[r²SCAN] diffusion of Ni along the Rh(111)–α-Al2O3(0001) coincidence boundary, Al2O3 being Al-terminated, commensurate 3:1 interface supercell, rotated 30°, Al2O3 strained -2.2%/-2.2% (remark: this method missed its lab check; an idealized interface; the cell's two interfaces act on each other across the thin layer): Ni_Rh–V_Rh pair migration barrier along [-101] = 1.52 eV, Ni_Rh–V_Rh pair migration barrier along [1-21] = 1.52 eV, barrier to nickel migration by an interstitial or interstitialcy mechanism along [-101] = 1.44 eV, barrier to nickel migration by an interstitial or interstitialcy mechanism along [1-21] = 1.44 eV